Crystal, Symmetry, Method, Result
rhombohedral Y-Mn-Co compound YMn2Co, No. 166, r²SCAN, V/N 17.0 Å^3/atom
orthorhombic scandium chromium fluoride (ScCrF5), No. 74, r2SCAN+U, calculated bandgap energy 3.35 eV